## gas-phase reaction Al(N(CH3)2)2(CH3) → AlH(N(CH3)2)(CH3) + CH3NCH2
PBE0-D3(BJ) results
remark: the same calculation in ωB97M-V missed its lab check
298 K enthalpy of reaction: 175.7 kJ mol⁻¹
Δ_rS(298 K, 1 bar): 167 J/(mol K)

## gas-phase reaction HfCl4 + Si(OH)(OSiH3)3 → Hf(OH)Cl3 + SiCl(OSiH3)3, second reactant: a molecular model of a lone silanol; surface modeled: silica
ωB97M-V//ωB97X-D3(BJ) results
remark: not checked against measurements
H(products) − H(reactants) at 298 K: 21.4 kJ mol⁻¹
ΔG_r at 1 bar and 100 °C: 14.1 kJ mol⁻¹
ΔG_r at 1 bar and 200 °C: 11.9 kJ mol⁻¹
ΔG_r at 1 bar and 300 °C: 9.7 kJ mol⁻¹
ΔG_r at 1 bar and 400 °C: 7.5 kJ mol⁻¹

## gas-phase dissociation ZnCl(NEtMe)⁺ → ZnCl⁺ + NEtMe
ωB97M-V//ωB97X-D3(BJ) results
remark: not checked against measurements
ΔE_diss(0 K): 3.97 eV

## the reaction 6 Al(C2H5)3(g) + 1/2 [ScI3]2(g) → Al3Sc(s) + 3 Al(C2H5)2I(g) + 12 C2H4(g) + 6 H2(g)
ωB97M(2) with measured sublimation enthalpies and rev-vdW-DF2's formation energy of the solid results
remark: the same calculation in ωB97M-V missed its lab check
298 K reaction enthalpy: 9.60 eV

## cubic Al (Fm-3m), (111) cleavage through a layer of substitutional Zr on Al sites, Zr coverage 3.63 atoms nm⁻² or 1 per 4 primitive 1×1 cells, no net cell charge, cleavage through a 2.30 Å interlayer gap
DFT (r2SCAN) results
unrelaxed E_sep (opening δ = 0.25 Å): 0.147 J/m2
unrelaxed E_sep (opening δ = 0.45 Å): 0.401 J/m2
unrelaxed E_sep (opening δ = 0.52 Å): 0.499 J/m2
unrelaxed E_sep (opening δ = 0.65 Å): 0.681 J/m2
unrelaxed E_sep (opening δ = 0.9 Å): 0.998 J/m2
unrelaxed E_sep (opening δ = 1.4 Å): 1.470 J/m2

## Si–N bond cleavage in Si(NH2)3-NHSiH3 (silicon nitride cluster model) via acid hydrolysis with aqueous H3O⁺, extra explicit waters: 3, etchant: 1 M, mechanism: associative
r2SCAN-D4/SMD//B3LYP-D4 results
remark: this method missed its lab check
Gibbs energy change ΔG for forming the prereaction complex from the separated reactants at 25 °C: -26.7 kJ mol⁻¹
activation free energy from the separated reactants to the first transition state (Si–O bond formation) at 25 °C: -4.4 kJ mol⁻¹
ΔG of the first intermediate (adduct) vs. separated reactants at 25 °C: -25.6 kJ mol⁻¹
G_rel of the 2nd TS (3 H transfers, T = 25 °C, zero at isolated reactants): -16.6 kJ mol⁻¹
ΔG of the second intermediate vs. separated reactants (adduct, 25 °C): -80.4 kJ mol⁻¹
Gibbs free energy of TS3 (Si-O bond formation) relative to the separated reactants at 25 °C: -25.7 kJ mol⁻¹

## RuCp2 adsorbed on fluorinated monoclinic HfO2(001), with 7.6 bridging F per nm², molecularly adsorbed at 0.95 per nm²
r2SCAN+rVV10 results
remark: one of several forms of this termination; the surface is metastable, as it has a lower form
shortest C_ads–Hf_surf bond distance: 2.81 angstrom
largest C-C bond length change, adsorbed minus free molecule: 0.017 angstrom
largest change in Ru-C bond length on adsorption: -0.015 angstrom

## single gas-phase pair of neutral Mn and Pt atoms, lowest-lying state found, unrestricted orbitals
scalar-relativistic Hartree-Fock results
remark: unlike r2SCAN's
net number of unpaired electrons at 1.2 Å: 3
net number of unpaired electrons at 1.3 Å: 3